| formula | symmetry | system | functional | remark | result |
|---|---|---|---|---|---|
| a-SiO2 (4.1 OH/nm²) | - | reaction O-H* + RuO4 → O-RuO3(OH)* at a full inhibitor layer of 2,2,6,6-tetramethyl-3,5-heptanedione (enol) (bound by Hthd + OH* → C11H19O2* + H2O; 1.4 per nm²), 1.45 nm² supercell | r2SCAN+rVV10 | one patch of a glass that a learned potential made; the reference layer relaxed to a lower form; the slab has a lower form | q_Bader of the reacting H atom at the transition state 0.65 e; q_Bader of the reacting Ru atom at the transition state 2.41 e |
| amorphous InGaZnO4 of low density (5.24 g/cm³) | - | In atom (bonded to 5 O; 3.33 Å from the defect) at interstitial H (charge -1; as H on metal; nearest metals Zn at 1.8 Å, In at 1.9 Å, Zn at 2.7 Å, Ga at 2.7 Å and In at 2.8 Å) | HSE06 on r2SCAN geometries | such values missed their lab check, which had only other elements; a learned potential made the glass; usually not the lowest form at this charge; includes a lasting rearrangement of the glass | ¹¹⁵In quadrupole coupling C_Q (eQV_zz/h) -250 MHz |
| Mo(110)-(2×1)-O (θ = 1/2, 3-fold hollow sites) | - | O atom (bonded to C, and to 2 Mo of the surface) of intact adsorbed RuCpEt(CO)2, surface coverage 0.89 nm⁻² | r2SCAN ΔSCF on r2SCAN+rVV10 geometries | not checked against measurements | core-level O 1s binding-energy shift (relative to O bonded to C in gaseous RuCpEt(CO)2, after adding the adsorbate-free surface's work function) -2.05 eV; initial-state part of the O 1s shift (relative to O bonded to C in gaseous RuCpEt(CO)2, after adding the adsorbate-free surface's work function) 0.91 eV; final-state (screening) part of the O 1s shift (relative to O bonded to C in gaseous RuCpEt(CO)2, after adding the adsorbate-free surface's work function) -2.96 eV |
| free-standing Hf0.5Zr0.5O2 slab (parent phase: monoclinic P21/c, orientation: (010), cation layers: 6) | - | alternating Hf and Zr planes, 1 H2O adsorbed per 27 Å² cell on each surface | r2SCAN+rVV10 | not checked against measurements; sensitive to the arrangement of H; the k-mesh can miss a band edge | ionization energy of the surface with the higher vacuum level 7.11 eV; ionisation energy I measured to the lower of the slab's two vacuum levels 6.88 eV; electron affinity referenced to the higher of the slab's two vacuum levels 2.67 eV; electron affinity relative to the lower of the film's two vacuum levels 2.44 eV; calculated band gap E_g (counting any surface states) 4.44 eV |
| α-Al2O3 | R-3c, rhombohedral | C–vacancy complex (CAl–VAl), charge 0, spin 1, about C1 symmetry, nucleus: C with 3 O at 1.28 to 1.29 Å, part of the defect, 6.52 Å from the atom with the most spin | PBEsol on HSE06 geometries | the ground state is unsure | isotropic ¹³C hyperfine coupling constant -0.07 MHz; anisotropic ¹³C HFC A_aniso (A∥ = A_iso + 2A_aniso) 0.24 MHz; spin density integrated over the atom's Voronoi cell 0.000 electrons |
| wurtzite-structure AlN containing 16.7 at.% zinc and 16.7 at.% silicon relative to total cations | - | film orientation (0001), +2% biaxial strain, Al32Zn8Si8N48 simulation cell, one quasi-random structure | PBEsol | the same calculation in r2SCAN+rVV10 missed its lab check | kt² 8.3 % |
| gaseous GaEt3 | - | name: triethylgallium (TEGa) | CCSD(T)//ωB97X-D3(BJ) | - | IP_vert 8.93 eV |
| WO2Cl2(g) + 5 SiH2I2(g) → WSi2(s) + SiCl2(g) + 2 SiO(g) + 10 HI(g) | - | - | r2SCAN+rVV10//rev-vdW-DF2 | this method missed its lab check, putting depositions too far uphill | ΔE_rxn (electronic) 9.82 eV; Gibbs reaction energy at 200 °C, all gases at 1 bar each 5.07 eV; Gibbs reaction energy at 300 °C, all gases at 1 bar each 4.19 eV; Gibbs reaction energy at 400 °C, all gases at 1 bar each 3.31 eV |
| an O vacancy near the interface of amorphous Hf0.5Zr0.5O2 on amorphous SiO2 | - | 3.1 Å into the amorphous SiO2 from interface 1, at a site bonded to 2 Si | HSE06 | one site in one model; not converged with the cell's size; this method missed its lab check | (+2/0) charge transition level above the a-Hf0.5Zr0.5O2 VBM 2.88 eV; thermodynamic transition level (+2/0), energy below the conduction band minimum of amorphous Hf0.5Zr0.5O2 2.43 eV; (+2/0) charge transition level above the a-SiO2 VBM 3.64 eV; thermodynamic transition level (+2/0), energy below the conduction band minimum of amorphous SiO2 3.84 eV |
| uncovered (0001) face of ruthenium | - | S atom (in C6H13S; bonded to C, and to 3 Ru of the surface) of reacted HexSH (split into C6H13S (on Ru) and H (on Ru)), surface coverage 0.99 nm⁻² | r2SCAN on r2SCAN+rVV10 geometries | other products may be lower | ground-state q_Bader(S) -0.34 e; Bader charge of S with the core hole (hole charge included) -0.36 e; screening electrons gained by the adsorbate with the core hole (Bader count, which overstates charge transfer) 0.89 |
| isolated neutral Zr–Hg atom pair | - | head-on approach along the lowest potential curve found, at the stated c.m. energy | scalar-relativistic LDA | not checked against measurements | distance of closest approach at 1 eV 2.174 Å; distance of closest approach at 3 eV 2.023 Å; distance of closest approach at 10 eV 1.778 Å; distance of closest approach at 30 eV 1.515 Å; distance of closest approach at 100 eV 1.221 Å; distance of closest approach at 300 eV 0.973 Å |
| 4H-SiC (space group P6₃mc) in which Ga replaces 2.08% of the Si atoms (1.0×10²¹ cm⁻³) | - | ordered array of neutral impurities on hexagonal (h) sites, 4 nearest-neighbor C, pure host's r2SCAN lattice, local symmetry 3m, spin-orbit coupling neglected | r2SCAN | not checked against measurements; another form is close in energy, and other methods may prefer it | band velocity renormalization v/v_undoped at the Fermi surface (corrected for Brillouin-zone folding) 0.90; retained spectral weight (unfolded band, Fermi surface) 84 %; Ga character of the band at the Fermi surface 4.0 %; wavefunction weight of the undoped band on the replaced atom at k_F 0.5 % |
| amorphous multicomponent oxide with In, Ga and Zn cations in a mole ratio of 1:1:2 | - | Ga atom (neighbours O at 1.80, 1.85 and 1.87 Å; nearest metal Zn at 2.79 Å; 1.86 Å from the defect) with the most spin in its sphere at an O vacancy (charge +1; the missing O was bonded to 2 In, 1 Ga and 1 Zn; nearest metals Ga at 1.9 Å, In at 2.1 Å, Zn at 2.5 Å, In at 2.7 Å and Ga at 3.0 Å) | r2SCAN | a learned potential made the glass; this form is never the stable one in HSE06 | s contribution to the local spin moment in the PAW sphere 0.054 electrons; p spin population ρ_p inside the atom's PAW sphere 0.069 electrons; on-site d spin population (PAW sphere) 0.009 electrons |
| gas-phase dissociative ionization e⁻ + InMe(OtBu) → In(OtBu) + CH3⁺ + 2 e⁻ | - | - | B2GP-PLYP-D3(BJ)//ωB97X-D3(BJ) | not checked against measurements | 0 K thermochemical threshold energy 10.33 eV |
| NH2O⁻-induced Si–Si cleavage of Si(SiH3)(OH)2-SiH3 in water (cluster model for Si) | - | associative pathway, 3 additional explicit waters, etchant concentration 1 mol/L | ωB97M-V/SMD//B3LYP-D4 | this method missed its lab check | ΔG_PC relative to isolated reactants (T = 25 °C) -122.8 kJ/mol |
| hydroxylated monoclinic ZrO2(-111), with 4.5 bridging OH per nm² | - | S atom (in CH3S; bonded to C, and to Zr of the surface; accepting an H bond from O) of reacted MeSH (split into CH3S (on Zr) and H (on O)), coverage 0.75 per nm² | r2SCAN ΔSCF on r2SCAN+rVV10 geometries | not checked against measurements; other products may be lower | core-level S 2p3/2 binding-energy shift (relative to S bonded to H and C in gaseous MeSH) -3.46 eV; initial-state part of the S 2p3/2 shift (relative to S bonded to H and C in gaseous MeSH) -1.26 eV; final-state (screening) part of the S 2p3/2 shift (relative to S bonded to H and C in gaseous MeSH) -2.20 eV |
| interstitial O near the interface of amorphous HfO2 on amorphous InGaZn4O7 | - | 1.2 Å into the amorphous HfO2 from interface 1, bonded to 2 O at charge +2, bonded to 2 Hf + 1 Zn at charge -2 | HSE06 | one site in one model; a metastable level; the glass itself may hold the carrier; includes a wider rearrangement of the stack; the defect moves or rebonds away from this site; this method missed its lab check; includes rebonding | vertical transition level relative to the a-InGaZn4O7 valence band maximum, q = -1 → -2 3.25 eV; Franck-Condon shift in the final state of the -1 → -2 charge transition 1.55 eV; vertical transition level relative to the a-InGaZn4O7 valence band maximum, q = -2 → -1 0.46 eV; Franck-Condon shift in the final state of the -2 → -1 charge transition 1.25 eV; offset ΔQ of the potential energy minima in the configuration coordinate diagram, -1/-2 7.2 amu^½ Å |
| Sn6 cluster on Ti(0001) | - | most stable configuration found, no reaction with the surface | RPBE | the same calculation in r2SCAN+rVV10 missed its lab check; the slab's magnetism may be an artefact | cluster binding energy per atom vs. separated adatoms on the surface (positive = bound) 0.01 eV; single-atom removal energy, referenced to an isolated adatom on the surface 0.01 eV; E_b/n relative to isolated gas-phase atoms (positive = bound) 3.79 eV; reaction energy for dissociation into adsorbed fragments of 4 and 2 atoms -0.09 eV; reaction energy for dissociation into adsorbed fragments of 3 and 3 atoms -0.10 eV |
| diamond cubic Si | Fd-3m | Pt on Si's site next to Sn on Si's site, net spin 0 μB at charge 0 and 1 μB at charge -1 | HISS | the spin is unsure; from an extrapolated curve; such barriers missed their lab check, and real ones can be far lower | height of the crossing point above the initial-state minimum in the configuration coordinate diagram, electron capture at q = 0 0.05 eV |
| the gas-phase ion-pair formation e⁻ + InH3(AsH3) → InH3⁻ + AsH3⁺ + e⁻ | - | - | CCSD(T)//ωB97X-D3(BJ) | not checked against measurements | 0 K thermochemical threshold energy 9.44 eV |
| transgranular (lattice) diffusion of Si in fcc Cu | - | - | RPBE | the same calculation in r2SCAN missed its lab check | energy of substitutional Si above the most favourable Si configuration there 0.00 eV; E(Si_Cu + V_Cu pair) − E(most stable Si state there) 0.91 eV |
| GaN(0001) surface with 3/4 ML OH and 1/4 ML H2O atop Ga, after substitution of Cl for 2.9 OH per nm² | - | reaction OH(surface) + 1/2 Cl2(g) → Cl(surface) + 1/2 O2(g) + 1/2 H2(g), 1.05 nm² surface cell | HSE06//r2SCAN+rVV10 | not checked against measurements; the polar slab has an unscreened field; the starting surface has a lower form | coverage-averaged reaction energy, 0 → this coverage 1.10 eV |
| H2/C54-TiSi2(131) (Si/Ti-terminated, axis convention a < b < c) | - | - | rev-vdW-DF2 | - | d(H_ads–Ti_surf), shortest 2.10 Å; r(H–H) within the adsorbate 0.78 Å |
| gaseous TiF3Cl | - | name: chlorotrifluorotitanium | ωB97M-V//ωB97X-D3(BJ) | not checked against measurements | adiabatic ionization energy 12.06 eV; vertical electron affinity (VEA) 1.32 eV; EA_adiab 2.22 eV; VDE of the anion 3.02 eV |